Computed values

MgSc2Rh [P4/mmm], on the lattice of MgSc2Co / r2SCAN / average nearest-neighbor distance ⟨d<sub>NN</sub>⟩: 2.877 Å / mean distance d<sub>avg</sub> of the 8 nearest atoms from the Rh site: 2.772 Å
LuFeGe2 [Cmcm], -4.5% biaxial strain in the (001) plane / HSE06 / strain energy: 20.73 meV per atom / mean in-plane stress σ<sub>∥</sub> (positive = tensile): -5.500 GPa